At the r²SCAN level, Ni2ErB2 in C2/c (remark: metallic, and in good metals electrons carry most of the heat) shows a B/G of 2.38, a longitudinal elastic wave velocity (v_l) of 5.65 km/s, a transverse acoustic velocity of 2.93 km/s, an average sound velocity of 3.28 km/s, a Θ_D of 430 K and a theoretical minimum κ_L of 1.2 W/m-K.
At the r²SCAN level, RhRuLa2B2N2 in P-4m2 shows an interband ε_2 at 3 eV of 12 and an interband ε_2 at 5 eV of 5.8.
At the r²SCAN level, AgPd3Ti2 in P4mm shows an average interband contribution to Im(ε) in the 800–2500 nm range of 20.
According to r²SCAN, IrIn2MgO6 in R3 has an elastic constant C11 of 291 GPa, an elastic constant C12 of 147 GPa, an elastic constant C13 of 117 GPa, an elastic constant C33 of 197 GPa, an elastic constant C44 of 74.7 GPa and an elastic constant C14 of 5.0 GPa.